{"formula": "rhombohedral Co9Ni5Y26Si13I25", "sg": "R3, #146", "xc": "DFT (r2SCAN)", "bulk modulus [GPa]": 22}
{"formula": "Sr19In2Sn19O40", "sg": "C2", "xc": "HSE06+D3", "net moment [μB per atom]": 0.00}